BaGe₂O₅ (barium digermanate) (#64)
functional: r2SCAN
minimum Ge–O interatomic distance: 1.73 Å
minimum Ba–O interatomic distance: 2.79 Å

BaCdCoF6 (P-31c)
functional: r²SCAN+U
minimum Co–F interatomic distance: 2.05 Å
minimum Cd–F interatomic distance: 2.23 Å
minimum Ba–F interatomic distance: 2.61 Å

D022 Ga₃Hf (#139)
functional: r2SCAN
NN Ga–Ga separation: 2.73 Å
minimum Hf–Ga interatomic distance: 2.73 Å

distorted trirutile CrO₆Ta₂
functional: r²SCAN+U
minimum Ta–O interatomic distance: 1.95 Å
minimum Cr–O interatomic distance: 2.05 Å